Calculated properties

crystal & case & functional & remark & result \\
\hline
Ga2O3 in the amorphous state & Ga atom (bonded to 5 O at 1.86 to 2.13 Å), defect-free, quenched sample 8 & r²SCAN & such values missed their lab check; a learned potential made the glass & quadrupole coupling C_Q of ⁷¹Ga -18.8 MHz; field-gradient asymmetry η 0.55 \\
amorphous indium-gallium oxide (3:1 In:Ga) & Ga atom (bonded to 4 O; 3.72 Å from the defect) at an O vacancy (charge 0; the missing O was bonded to 3 In and 1 Ga; nearest metals Ga at 1.6 Å, In at 2.0 Å, In at 2.3 Å, In at 2.7 Å and Ga at 3.4 Å) & HSE06 on r2SCAN geometries & such values missed their lab check; a learned potential made the glass; it may ionize in a larger cell; the sign means little, as η is near 1 & quadrupole coupling C_Q of ⁷¹Ga -9.8 MHz \\
amorphous mixed oxide of indium, gallium and zinc in the atomic proportions 2:1:3 & Ga atom (bonded to 5 O; 2.67 Å from the defect) at interstitial H (charge -1; as a hydroxyl; nearest metals Zn at 2.5 Å, Ga at 2.7 Å, Zn at 2.7 Å, In at 2.9 Å and In at 2.9 Å) & r²SCAN & such values missed their lab check; a learned potential made the glass; it may ionize in a larger cell; metals trap two of the electrons, and in HSE06 such forms are almost never as stable as charge +1; includes a lasting rearrangement of the glass; the sign means little, as η is near 1 & quadrupole coupling C_Q of ⁷¹Ga -11.9 MHz; field-gradient asymmetry η 0.96 \\
amorphous mixed oxide of indium, gallium and zinc in the atomic proportions 3:2:1 & Ga atom (bonded to 4 O; 3.23 Å from the defect) at interstitial H (charge -1; as H on metal; nearest metals Ga at 1.6 Å, Zn at 1.8 Å, Ga at 2.9 Å, Ga at 3.2 Å and In at 3.4 Å) & r²SCAN & such values missed their lab check; a learned potential made the glass; usually not the lowest form at this charge & quadrupole coupling C_Q of ⁷¹Ga -21.3 MHz; field-gradient asymmetry η 0.09 \\
amorphous indium-gallium oxide (1:2 In:Ga) & Ga atom (bonded to 4 O; to 5 O without the defect; 3.63 Å from the defect) at interstitial H (charge +1; as a hydroxyl; nearest metals Ga at 2.2 Å, Ga at 2.4 Å, Ga at 2.5 Å, In at 2.9 Å and Ga at 3.3 Å) & LAK on r2SCAN geometries & such values missed their lab check; a learned potential made the glass & quadrupole coupling C_Q of ⁷¹Ga 25.1 MHz \\
amorphous mixed oxide of indium, gallium and zinc in the atomic proportions 2:1:1 & Ga atom (bonded to 4 O; 3.54 Å from the defect) at an O vacancy with one H 3.4 Å away (charge -1; as H on metal; the missing O was bonded to 3 In and 1 Zn; the metals nearest to the vacant site are Ga at 1.6 Å, In at 1.7 Å, In at 2.4 Å, Zn at 3.0 Å and In at 3.6 Å) & r²SCAN & such values missed their lab check; a learned potential made the glass; metals trap two of the electrons, and in HSE06 such forms are almost never as stable as charge +1 & quadrupole coupling C_Q of ⁷¹Ga -11.1 MHz; field-gradient asymmetry η 0.54 \\
amorphous indium-gallium oxide (2:1 In:Ga) & Ga atom (bonded to 4 O; 4.00 Å from the defect) at interstitial H (charge -1; as H on metal; nearest metals In at 1.7 Å, In at 2.7 Å, In at 2.9 Å, In at 3.3 Å and In at 3.4 Å) & LAK on r2SCAN geometries & such values missed their lab check; a learned potential made the glass; usually not the lowest form at this charge; includes a lasting rearrangement of the glass & quadrupole coupling C_Q of ⁷¹Ga 26.0 MHz \\
amorphous gallium-zinc oxide (2:1 Ga:Zn) & Ga atom (bonded to 4 O; 2.71 Å from the defect) at an O vacancy holding one H (charge +1; as H on metal; the missing O was bonded to 2 Ga and 1 Zn; nearest metals Ga at 1.8 Å, Zn at 2.1 Å, Ga at 2.7 Å, Ga at 3.6 Å and Ga at 3.6 Å) & HSE06 on r2SCAN geometries & such values missed their lab check; a learned potential made the glass & quadrupole coupling C_Q of ⁷¹Ga -14.0 MHz \\
amorphous gallium-zinc oxide (5:1 Ga:Zn) & Ga atom (bonded to 4 O; to 5 O without the defect; 3.47 Å from the defect) at two interstitial H from a split H2 (charge 0; as one H on metal and a hydroxyl; the metals nearest to either H are Ga at 1.6 Å, Ga at 2.4 Å, Ga at 2.5 Å, Zn at 2.8 Å and Ga at 3.0 Å) & HSE06 on r2SCAN geometries & such values missed their lab check; a learned potential made the glass & quadrupole coupling C_Q of ⁷¹Ga 17.1 MHz \\
amorphous In-Ga-Zn oxide (In:Ga:Zn = 1:2:1) & Ga atom (bonded to 4 O at 1.79 to 1.90 Å), defect-free, quenched sample 8 & HSE06 on r2SCAN geometries & such values missed their lab check; a learned potential made the glass & quadrupole coupling C_Q of ⁷¹Ga 11.8 MHz \\
amorphous In-Ga oxide (In:Ga = 1:1) & Ga atom (bonded to 5 O; 3.54 Å from the defect) at an O vacancy (charge 0; the missing O was bonded to 3 Ga; nearest metals Ga at 1.5 Å, Ga at 1.6 Å, Ga at 2.4 Å, In at 3.4 Å and Ga at 3.4 Å) & LAK on r2SCAN geometries & such values missed their lab check; a learned potential made the glass & quadrupole coupling C_Q of ⁷¹Ga -27.9 MHz \\
amorphous indium-gallium oxide (1:5 In:Ga) & Ga atom (bonded to 5 O at 1.83 to 2.02 Å), defect-free, quenched sample 3 & HSE06 on r2SCAN geometries & such values missed their lab check; a learned potential made the glass & quadrupole coupling C_Q of ⁷¹Ga -15.4 MHz \\
amorphous mixed oxide of indium, gallium and zinc in the atomic proportions 2:1:2 & Ga atom (bonded to 4 O; 2.64 Å from the defect) at interstitial H (charge -1; as a hydroxyl; nearest metals Ga at 2.3 Å, Ga at 2.5 Å, Ga at 2.6 Å, Zn at 2.6 Å and In at 2.6 Å) & LAK on r2SCAN geometries & such values missed their lab check; a learned potential made the glass; metals trap two of the electrons, and in HSE06 such forms are almost never as stable as charge +1; includes a lasting rearrangement of the glass & quadrupole coupling C_Q of ⁷¹Ga 19.0 MHz \\
amorphous gallium-zinc oxide (1:1 Ga:Zn) & Ga atom (bonded to 4 O at 1.80 to 1.89 Å), defect-free, quenched sample 4 & HSE06 on r2SCAN geometries & such values missed their lab check; a learned potential made the glass & quadrupole coupling C_Q of ⁷¹Ga 19.6 MHz \\
amorphous In-Ga-Zn oxide (In:Ga:Zn = 2:3:1) & Ga atom (bonded to 4 O; 3.57 Å from the defect) at an O vacancy holding two H (charge 0; as two H on metals; the missing O was bonded to 1 In, 2 Ga and 1 Zn; nearest metals Ga at 2.0 Å, Ga at 2.2 Å, In at 2.3 Å, Zn at 2.8 Å and Ga at 3.4 Å) & LAK on r2SCAN geometries & such values missed their lab check; a learned potential made the glass & quadrupole coupling C_Q of ⁷¹Ga -8.6 MHz \\
amorphous mixed oxide of indium, gallium and zinc in the atomic proportions 1:4:1 & Ga atom (bonded to 4 O; to 5 O without the defect; 2.27 Å from the defect) at an O vacancy (charge 0; the missing O was bonded to 3 Ga; nearest metals Ga at 2.2 Å, Ga at 2.3 Å, Ga at 2.3 Å, Zn at 2.8 Å and Ga at 3.1 Å) & LAK on r2SCAN geometries & such values missed their lab check; a learned potential made the glass; includes a lasting rearrangement of the glass & quadrupole coupling C_Q of ⁷¹Ga 14.4 MHz \\
amorphous InGaZnO4 with a low mass density of 4.75 g cm⁻³ & Ga atom (bonded to 4 O; to 5 O without the defect; 2.18 Å from the defect) at an O vacancy (charge +2; the missing O was bonded to 1 In, 1 Ga and 2 Zn; nearest metals Zn at 1.9 Å, Ga at 2.2 Å, In at 2.6 Å, Zn at 2.7 Å and Zn at 3.0 Å) & HSE06 on r2SCAN geometries & such values missed their lab check; a learned potential made the glass; includes a lasting rearrangement of the glass & quadrupole coupling C_Q of ⁷¹Ga 23.0 MHz \\
amorphous mixed oxide of indium, gallium and zinc in the atomic proportions 5:1:6 & Ga atom (bonded to 4 O; 3.06 Å from the defect) at interstitial H (charge +1; as a hydroxyl; nearest metals In at 2.6 Å, Zn at 2.7 Å, In at 2.8 Å, In at 2.8 Å and Ga at 2.9 Å) & HSE06 on r2SCAN geometries & such values missed their lab check; a learned potential made the glass & quadrupole coupling C_Q of ⁷¹Ga -17.3 MHz \\
amorphous mixed oxide of indium, gallium and zinc in the atomic proportions 4:1:1 & Ga atom (bonded to 5 O; to 4 O without the defect; 2.29 Å from the defect) at interstitial H (charge +1; as a hydroxyl; nearest metals Ga at 2.3 Å, Ga at 2.6 Å, In at 2.7 Å, Zn at 3.2 Å and In at 3.2 Å) & r²SCAN & such values missed their lab check; a learned potential made the glass & quadrupole coupling C_Q of ⁷¹Ga 17.5 MHz; field-gradient asymmetry η 0.47 \\
amorphous In-Ga-Zn oxide (In:Ga:Zn = 1:1:2) & Ga atom (with a share of the trapped electrons; neighbours O at 1.86, 1.94 and 2.00 Å; nearest metal Zn at 2.47 Å; 1.85 Å from the defect) at an O vacancy (charge 0; the missing O was bonded to 2 Ga and 1 Zn; nearest metals Zn at 1.5 Å, Ga at 1.8 Å, Ga at 2.1 Å, Zn at 3.1 Å and Zn at 3.3 Å) & HSE06 on r2SCAN geometries & such values missed their lab check; a learned potential made the glass; includes a lasting rearrangement of the glass & quadrupole coupling C_Q of ⁷¹Ga -21.3 MHz; field-gradient asymmetry η 0.25 \\
amorphous mixed oxide of indium, gallium and zinc in the atomic proportions 5:1:3 & Ga atom (neighbours O at 1.82, 1.85, 1.85 and 2.00 Å; nearest metal Zn at 2.83 Å; 1.77 Å from the defect) at an O vacancy (charge +2; the missing O was bonded to 1 In, 1 Ga and 1 Zn; nearest metals Ga at 1.8 Å, Zn at 2.1 Å, In at 2.4 Å, Zn at 3.3 Å and In at 3.4 Å) & LAK on r2SCAN geometries & such values missed their lab check; a learned potential made the glass & quadrupole coupling C_Q of ⁷¹Ga 38.5 MHz; field-gradient asymmetry η 0.29 \\
amorphous gallium-zinc oxide (1:2 Ga:Zn) & Ga atom (bonded to 4 O at 1.84 to 1.89 Å), defect-free, quenched sample 6 & r²SCAN & such values missed their lab check; a learned potential made the glass & quadrupole coupling C_Q of ⁷¹Ga 17.0 MHz; field-gradient asymmetry η 0.24 \\